Calculated properties

formula, symmetry, theory, net magnetic moment μ [μB/atom]
BaN2, P3_121, rev-vdW-DF2, 0.00
Rb2Ge2O3, R-3m, HSE06, 0.00
Bi2MgSe4, I-4m2, r²SCAN+rVV10, 0.00
KSn2As2, C2/m, r²SCAN, 0.00
Li2WO4, I-42m, r²SCAN, 0.00
LiGe, P-6m2, r²SCAN, 0.00
BiCuHgSe3, Pc, r²SCAN+rVV10, 0.00
PaPtP, P3m1, r²SCAN, 0.00
K2Ti4O9, C2/m, r²SCAN+rVV10, 0.00
CaNi2Si2, I4/mmm, PBEsol, 0.00
K2SrCl4, I-42d, r²SCAN+rVV10, 0.00
AcAsO4, I4_1/a, r²SCAN, 0.00